Computed values

According to r2SCAN with spin–orbit coupling, Pt3Ge2 (Cmcm) (remark: not checked against measurements; the lattice has imaginary phonons at 295 K in one or more functionals) has a ρ₀λ product along a (constant mean free path approximation) of 9.72 ×10⁻¹⁶ Ω m², a resistivity–mean free path product for transport along b, constant-λ approximation of 17.8 ×10⁻¹⁶ Ω m², a ρλ along the c axis at constant λ of 17.5 ×10⁻¹⁶ Ω m² and a ρλ averaged over directions at constant λ of 13.9 ×10⁻¹⁶ Ω m².
At the HSE06 on r2SCAN geometries level, an O atom (of a hydroxyl; neighbours Zn at 2.02 Å (which has 5 O), In at 2.17 Å (6 O), Zn at 2.18 Å (5 O); H at 0.981 Å; 0.98 Å from the defect) at interstitial H (charge +1; as a hydroxyl; nearest metals Zn at 2.4 Å, Ga at 2.4 Å, In at 2.4 Å, Zn at 2.6 Å and In at 2.7 Å) in non-crystalline In–Ga–Zn oxide with [In]:[Ga]:[Zn] = 2:1:3 (remark: such values missed their lab check; a learned potential made the glass; includes a lasting rearrangement of the glass) shows a C_Q(¹⁷O) of -4.71 MHz and an asymmetry parameter of the nuclear quadrupole interaction of 0.76.
At the transition-state theory on r2SCAN-D4//PBE0-D3(BJ) level, the gas-phase reaction Rh(iPr-amd)(chd) + NH3 → Rh(NH2)(chd) + HiPr-amd (chd: 1,3-cyclohexadiene, iPr-amd: N,N'-diisopropylacetamidinato) (remark: not checked against measurements; the saddle lies below the separated products; the barrier from the reactants' complex may be much higher) shows a log10 k$_{eff}$ (s⁻¹) per molecule at 100 Pa co-reactant pressure and 200 °C of -1.8, a log10 k$_{eff}$ (s⁻¹) per molecule at 100 Pa co-reactant pressure and 300 °C of 0.3 and a log10 k$_{eff}$ (s⁻¹) per molecule at 100 Pa co-reactant pressure and 400 °C of 1.7.
According to DFT-HSE06, an O vacancy with added N near the interface of amorphous HfO2 on amorphous SiO2 (2.0 Å into the amorphous HfO2 from interface 1) (remark: one site in one model; not checked against measurements) has a binding energy of N relative to a free N atom (positive if bound), charge state 0 before and after binding of 6.01 eV, a binding energy of N relative to a free N atom (positive if bound), charge state -1 before and after binding of 9.52 eV and a binding energy of N relative to a free N atom (positive if bound), Fermi level at the CBM of amorphous HfO$_2$ of 8.77 eV.
At the rev-vdW-DF2 level, the band of the bend of SiH bonded to three Mo (the lower in wavenumber of 2 such; one mode per cell) at the reacting site after the step SiH3(NiPr2) → SiH3* + NiPr2* on bare molybdenum (110) substrate (cell area 1.1 nm²) (remark: not checked against measurements; the product may have lower forms) shows an I$_{IR}$ per cell (E ⊥ surface) of 1.4 km/mol.
At the optB86b-vdW on r2SCAN geometries level, vacancy-mediated Fe diffusion in TiTaN$_2$ (#141) (alloy with ordered site occupancy, diffusing atom at a N lattice site, forming a pair with a missing N atom) (remark: the same calculation in r2SCAN missed its lab check) shows an activation energy for diffusion with a frozen-in vacancy concentration of 1.85 eV.
According to DFT-PBEsol, gallium- and vanadium-doped TiO$_2$ anatase (1 Ga and 1 V in place of titanium in 16 formula units) (minimum-energy configuration among those examined, no residual stress, sp. gr. P1, anatase parent-cell axes (a ≤ b), monodomain at constant strain and 0 K) (remark: the same calculation in r2SCAN+rVV10 missed its lab check; the cell is polar, so this may be a frozen ferroelectric's response) has an effective k value along a over ±1 MV/cm of 58.8, an electric-field-induced polarisation at 1 MV/cm along the stiffer of the ±a directions of 4.82 μC cm⁻², a stored energy density at 1 MV/cm along a (stiffer field polarity) of 2.37 J/cm³, an electric-field-induced polarisation at 1 MV/cm along the softer of the ±a directions of 5.42 μC cm⁻² and an energy storage density at 1 MV/cm along the a axis, in the softer sense of 2.82 J/cm³.
According to r2SCAN+rVV10, a single Al adatom at an A step (with a square microfacet), with Sb in every second site of its edge, of Al(111) (remark: the adatom is metastable, as it's lower once it enters or rearranges the surface; the added element's arrangement is assumed) has a distance to the closest Al atom at the foot of the step of 2.71 Å and an absolute value of the Hirshfeld magnetic moment at the step's foot of 0.00 μ_B.